Computed values

compound	space group	system	method	remark	result	experiment
MgZnSiO₄	Imma	Al replacing Si (AlSi), 1 out of 8	r²SCAN+rVV10	doubtful: it includes the strain energy of another functional's geometry	substitution energy 0.50 eV	-
ordered NbW₀.₅Mo₀.₅S₄	Pmm2	Fe replacing Mo (FeMo), 1 out of 4	PBE+D3(BJ)	doubtful	density of states within about 0.4 eV of the Fermi level 0.346 states/eV per atom	-
C40 TaSi₂	-	(0001) surface, t_film = 10.9 Å	DFT-PBEsol	-	work function 4.25 eV	TaSi2 (P6222): work function = 4.71 eV (298 K)
L21 LuAu₂In	-	-	WC	-	density of states within about 0.4 eV of the Fermi level 0.372 states/eV per atom	-
B20 FeSi	-	(001) surface, t_film = 6.7 Å	DFT-PBE	doubtful	surface energy 2.37 J/m²	-
β-MoGe₂	-	(001) surface, t_film = 4.1 Å	DFT-PBE	-	density of states within about 0.2 eV of the Fermi level 1.329 states/eV per atom	-
Cs₂CdF₄	I4/mmm	-	SevenNet-l3i5 (machine-learned potential)	-	energy of formation -2.57 eV per atom	-
TiTaNbC₃	I4mm	-	PET-MAD-S 1.6 (machine-learned potential)	-	energy of formation -0.86 eV per atom	-